Calculated properties

Within HSE06, the Fe_Ga–V_Ga pair in alpha-GaN (charge -2, spin 3, about C1 symmetry, nucleus: Ga with 4 N at 1.90 to 1.96 Å, 3.17 Å from the atom with the most spin) (remark: the isotropic part lacks core polarization) is found to have an isotropic hyperfine parameter a(⁶⁹Ga) of -9.82 MHz and an axial hyperfine coupling constant b of ⁶⁹Ga (with A∥ = a + 2b) of 1.12 MHz.